{"compound": "Nb at the Σ7 symmetric tilt grain boundary with [0001] tilt axis and (213̄0) boundary plane in hcp Ru", "system": "areal solute density 1/0.61 nm⁻²", "method": "GGA-PBEsol", "remark": "only its sign in r2SCAN was checked against measurements; the host has moments that may be an artifact", "Rice-Wang change in the work of separation per solute atom (negative if embrittling) (solute at its most stable site on either fracture surface) [eV]": 0.24}
{"compound": "Al at the Σ13 (431)[1̄11] STGB in fcc Cu", "system": "areal solute density 1/0.98 nm⁻²", "method": "GGA-PBEsol", "remark": "only its sign in r2SCAN was checked against measurements", "Rice-Wang change in the work of separation per solute atom (negative if embrittling) (solute at its most stable site on either fracture surface) [eV]": 0.07}
{"compound": "Ag at a Σ = 11 (332)[11̄0] symmetric tilt GB in body-centred cubic Mo", "system": "areal solute density 1/0.93 nm⁻²", "method": "r²SCAN", "remark": "only its sign was checked against measurements", "Rice-Wang change in the work of separation per solute atom (negative if embrittling) (solute at its most stable site on either fracture surface) [eV]": -1.27, "change in the work of separation per area (solute at its most stable site on either fracture surface) [J/m²]": -0.22}
{"compound": "Mn substituting for Ni at the Σ3 (111)[1-10] symmetric tilt grain boundary in CsCl-type NiAl", "system": "one solute atom per 0.57 nm²", "method": "GGA-PBEsol", "remark": "not checked against measurements", "Rice-Wang change in the work of separation per solute atom (negative if embrittling) (solute at its most stable site on either fracture surface) [eV]": 0.03}
{"compound": "B-doped Σ5 (001) twist grain boundary in fcc Rh", "system": "areal solute density 1/0.72 nm⁻²", "method": "GGA-PBEsol", "remark": "only its sign in r2SCAN was checked against measurements", "Rice-Wang change in the work of separation per solute atom (negative if embrittling) (solute at its most stable site on either fracture surface) [eV]": -0.18}